First-principles data

formula, case, theory, remark, in-plane ⟨Y2D⟩ [N/m]
PtSSe, nanosheet, PBE, -, 67.83
InGaSe₂, nanosheet, PBEsol, -, 59.01
GaTe, sheet, SevenNet-l3i5 (machine-learned potential), -, 39.67
molybdenum(IV) sulfide (MoS₂), nanosheet, PET-MAD-S 1.6 (machine-learned potential), -, 126.4
BSb, sheet, r2SCAN, -, 92.83
platinum(IV) selenide (PtSe₂), nanosheet, GFN1-xTB (tight binding), -, 46.28
SnGeTe2, sheet, PBEsol, -, 41.06
indium(II) selenide (InSe), nanosheet, PBEsol, -, 51.04
bismuth(III) telluride (Bi₂Te₃), nanosheet, SevenNet-l3i5 (machine-learned potential), -, 33.35
WNbTe4, sheet, PET-OMat-S (machine-learned potential), -, 47.91
cadmium(II) iodide (CdI₂), nanosheet, PBE, -, 20.30
bismuth triselenide (Bi₂Se₃), nanosheet, PBEsol, -, 61.94
AgGaSSe, nanosheet, PET-MAD-S 1.6 (machine-learned potential), -, 18.69
zirconium(IV) selenide (ZrSe₂), nanosheet, PBEsol, -, 64.71
antimony tritelluride (Sb₂Te₃), nanosheet, optB88-vdW, -, 57.76
SnSSe, nanosheet, SevenNet-0 (machine-learned potential), -, 39.26
HfSnS₄, nanosheet, PBEsol, -, 64.44
tungsten(IV) selenide (WSe₂), nanosheet, PBE, -, 115.0
BiSbSe₃, nanosheet, PBEsol+D3, -, 67.87
MoTe2, sheet, PBEsol, -, 87.56
MoSeTe, nanosheet, PBEsol, -, 111.6
SnS, sheet, vdW-DF2, -, 42.75
tungsten(IV) oxide (WO₂), nanosheet, r2SCAN, -, 248.2
tungsten telluride (WTe₂), nanosheet, PBE, -, 87.36
platinum ditelluride (PtTe₂), nanosheet, PET-OMat-S (machine-learned potential), -, 53.13
GeAs₂STe₃, nanosheet, LDA, -, 110.8
HfSeTe, nanosheet, PBEsol, -, 49.17
ZnAl2S4, sheet, rev-vdW-DF2, -, 119.9
titanium(IV) selenide (TiSe₂), nanosheet, CHGNet 0.3.0 (machine-learned potential), -, 15.37
BiSbTe₃, nanosheet, PBE+D3(BJ), -, 57.14
manganese thiophosphate (MnPS₃), nanosheet, PET-OMat-S (machine-learned potential), not the ground state, 55.69
SnTe, sheet, LDA, -, 54.70